Calculated properties

formula & method & remark & helper's saddle energy on nitride [eV] & helper's share of the nitride's rate & helper's saddle energy on oxide [eV] & log10 of the selectivity for nitride \\
\hline
HF with TFA additive at 260 °C, 3000 Pa & PySCF (B3LYP, small basis) & the pressure is the additive's, beside 1,000 Pa of HF & -0.44 & 0.60 & 0.11 & 2.13 \\